Computed values

DFT-LDA run on Mo4S5Te3 in Pm (remark: doubtful: the gap is so narrow that the bands may be crossed or inverted) finished: computed band gap = 0.07 eV